First-principles data

The point defect Taᵢ in ZB GaAs (charge +1, spin 1, about C3v symmetry, nucleus: As with 4 Ga at 2.45 to 2.59 Å and 1 Ta at 2.89 Å, 2.89 Å from the atom with the most spin, mean of 3 alike) was studied in PBEsol on HSE06 geometries (remark: the isotropic part lacks core polarization; in a test radical the isotropic part was over 25% off the all-electron value), where its isotropic hyperfine coupling to arsenic-75 equals -11.1 MHz and its b(⁷⁵As) (anisotropic hf term, A∥ = a + 2b) equals 7.02 MHz.